When intermetallic Ba$_2$AuCu (Amm2) is calculated with GGA-PBEsol, the formation energy is -0.33 eV per atom.